DFT results

elemental silicon, Yᵢ, charge 0, spin 3/2, about Td symmetry, nucleus: Si with 4 Si at 2.35 Å, 5.97 Å from the atom with the most spin, mean of 12 alike; HSE06 (remark: the ground state is unsure; probably depends on the cell's size; the isotropic part lacks core polarization); isotropic ²⁹Si hyperfine coupling a -6.03 MHz; axial ²⁹Si hyperfine coupling b (A∥ = a + 2b) -0.19 MHz
amorphous Al₂O₃ surface with F at an areal density of 7.2 atoms/nm², surface Al atom (bonded to 3 O and F, and to C of the adsorbate; 1.4 Å below the adsorbate-free surface's top heavy atom) beside reacted GaMe3 (split into C2H6Ga (on F) and CH3 (on Al)), coverage 0.90 per nm²; r2SCAN ΔSCF on r2SCAN+rVV10 geometries (remark: its lab check passed, but had no case like this; one small patch, and a learned potential made the glass; the surface is metastable, as it has a lower form; other products may be lower); core-level Al 2p3/2 binding-energy shift (relative to the substrate's own line) -0.18 eV; initial-state part of the Al 2p3/2 shift (relative to the substrate's own line) -0.20 eV; final-state (screening) part of the Al 2p3/2 shift (relative to the substrate's own line) 0.02 eV
PF_ads → F_ads + P_ads on NiSi₂(111), Si-terminated; r2SCAN+rVV10//rev-vdW-DF2 (remark: not checked against measurements); reaction energy (each species adsorbed separately) -1.92 eV
zinc-blende CdS [F-43m], interstitial Si; r²SCAN; Bader charge of the Si atom (defect charge 0) 0.77 e